Simulation summary

SnNiTe [Pmn2_1, #31] / DFT (r2SCAN) / colour parameter L*: 81 / CIELAB red-green coordinate a*: 4 / b*: 1 / chroma in the CIE L*a*b* colour space: 4
SnGa4Ag3Ca2 [P-4m2, #115] / DFT (r2SCAN) / colour parameter L*: 78 / CIELAB red-green coordinate a*: 0.00 / b*: -5 / chroma in the CIE L*a*b* colour space: 5
Cu3ScY [Cmcm, #63] / DFT (r2SCAN) / colour parameter L*: 84 / CIELAB red-green coordinate a*: 0.00 / b*: 24 / chroma in the CIE L*a*b* colour space: 24
ZnPd8Si2 [C2/m, #12] / DFT (r2SCAN) / colour parameter L*: 79 / CIELAB red-green coordinate a*: 0.00 / b*: 3 / chroma in the CIE L*a*b* colour space: 3
Al6HfLi [P4/mmm, #123] / DFT (r2SCAN) / colour parameter L*: 84 / CIELAB red-green coordinate a*: -2 / b*: -4 / chroma in the CIE L*a*b* colour space: 5
AuNiLa2 [Pmn2_1, #31] / DFT (r2SCAN) / colour parameter L*: 80 / CIELAB red-green coordinate a*: 4 / b*: 2 / chroma in the CIE L*a*b* colour space: 4
GaY6Te5 [C2/m, #12] / r2SCAN+rVV10 / colour parameter L*: 62 / CIELAB red-green coordinate a*: -3 / b*: 8 / chroma in the CIE L*a*b* colour space: 9
Zn2Pt9Sb [P4/mmm, #123] / DFT (r2SCAN) / colour parameter L*: 85 / CIELAB red-green coordinate a*: -1 / b*: 5 / chroma in the CIE L*a*b* colour space: 5
La2Zn [Pnma] / DFT (r2SCAN) / colour parameter L*: 86 / CIELAB red-green coordinate a*: -2 / b*: 2 / chroma in the CIE L*a*b* colour space: 3
Ru3MgSc4 [P4/mmm, #123] / DFT (r2SCAN) / colour parameter L*: 76 / CIELAB red-green coordinate a*: 1 / b*: 9 / chroma in the CIE L*a*b* colour space: 9
Ca3Pd4Ge4 [Immm] / DFT (r2SCAN) / colour parameter L*: 79 / CIELAB red-green coordinate a*: -2 / b*: 5 / chroma in the CIE L*a*b* colour space: 6
Ni2B [I4/mcm] / DFT (r2SCAN) / colour parameter L*: 78 / CIELAB red-green coordinate a*: 1 / b*: -4 / chroma in the CIE L*a*b* colour space: 5
Nb2RhAl3 [P63/mmc] / DFT (r2SCAN) / colour parameter L*: 76 / CIELAB red-green coordinate a*: 1 / b*: -2 / chroma in the CIE L*a*b* colour space: 2
Pt2ZrScLa2 [Ibam, #72] / DFT (r2SCAN) / colour parameter L*: 78 / CIELAB red-green coordinate a*: -3 / b*: 7 / chroma in the CIE L*a*b* colour space: 8
LaLiGe [P-62m, #189] / DFT (r2SCAN) / colour parameter L*: 77 / CIELAB red-green coordinate a*: 0.00 / b*: -1 / chroma in the CIE L*a*b* colour space: 1
Nb3Ti3GeSi2 [P-62m, #189] / DFT (r2SCAN) / colour parameter L*: 81 / CIELAB red-green coordinate a*: -3 / b*: 16 / chroma in the CIE L*a*b* colour space: 17
RhRu3 [Pmmn, #59] / DFT (r2SCAN) / colour parameter L*: 88 / CIELAB red-green coordinate a*: -2 / b*: 0.00 / chroma in the CIE L*a*b* colour space: 2
ZnPd4CaSb2 [R-3m, #166] / DFT (r2SCAN) / colour parameter L*: 78 / CIELAB red-green coordinate a*: -1 / b*: 10 / chroma in the CIE L*a*b* colour space: 10
LaAs2P [Pm, #6] / DFT (r2SCAN) / colour parameter L*: 71 / CIELAB red-green coordinate a*: 0.00 / b*: 0.00 / chroma in the CIE L*a*b* colour space: 0.00
C36 Ni2Mg [P6_3/mmc, #194] / DFT (r2SCAN) / colour parameter L*: 83 / CIELAB red-green coordinate a*: 0.00 / b*: 6 / chroma in the CIE L*a*b* colour space: 6
La4Bi2TeSe [P2/m] / r2SCAN+rVV10 / colour parameter L*: 63 / CIELAB red-green coordinate a*: -1 / b*: -4 / chroma in the CIE L*a*b* colour space: 4
ZrCo2Zn [P4/mmm] / DFT (r2SCAN) / colour parameter L*: 79 / CIELAB red-green coordinate a*: 0.00 / b*: 1 / chroma in the CIE L*a*b* colour space: 1
Ca2PtSn [P21/m] / DFT (r2SCAN) / colour parameter L*: 73 / CIELAB red-green coordinate a*: 5 / b*: 15 / chroma in the CIE L*a*b* colour space: 16
WAlSi [I4mm] / DFT (r2SCAN) / colour parameter L*: 65 / CIELAB red-green coordinate a*: 6 / b*: -4 / chroma in the CIE L*a*b* colour space: 7
Sn2In5Mg5 [C2/m, #12] / DFT (r2SCAN) / colour parameter L*: 93 / CIELAB red-green coordinate a*: -1 / b*: -1 / chroma in the CIE L*a*b* colour space: 1
Ni5ScP [P4/mmm, #123] / DFT (r2SCAN) / colour parameter L*: 81 / CIELAB red-green coordinate a*: 3 / b*: 7 / chroma in the CIE L*a*b* colour space: 7
Zn3AuBa [I4mm, #107] / DFT (r2SCAN) / colour parameter L*: 86 / CIELAB red-green coordinate a*: -4 / b*: 4 / chroma in the CIE L*a*b* colour space: 6
AlCuZr [Imma, #74] / DFT (r2SCAN) / colour parameter L*: 78 / CIELAB red-green coordinate a*: 1 / b*: 9 / chroma in the CIE L*a*b* colour space: 10
IrZrLa2P2O2 [P-4m2, #115] / DFT (r2SCAN) / colour parameter L*: 59 / CIELAB red-green coordinate a*: 0.00 / b*: -10 / chroma in the CIE L*a*b* colour space: 10
Sc5InGe2 [I4/mcm] / DFT (r2SCAN) / colour parameter L*: 70 / CIELAB red-green coordinate a*: 7 / b*: -2 / chroma in the CIE L*a*b* colour space: 7
SrIrZnSn2 [P4/nmm] / DFT (r2SCAN) / colour parameter L*: 80 / CIELAB red-green coordinate a*: 0.00 / b*: 10 / chroma in the CIE L*a*b* colour space: 10
Zr2Hf2O [P4/mmm, #123] / DFT (r2SCAN) / colour parameter L*: 82 / CIELAB red-green coordinate a*: -1 / b*: 1 / chroma in the CIE L*a*b* colour space: 2